DFT results

Q: What does GGA-PBE give for rutile-type iridium dioxide ((001) biaxial strain, ε = +1.5%)?
A: The density of states within about 0.2 eV of the Fermi level is 0.525 states/eV per atom, the energy relative to the unstrained cell is 6.399 meV/atom and the mean in-plane stress, positive in tension is 6.153 GPa.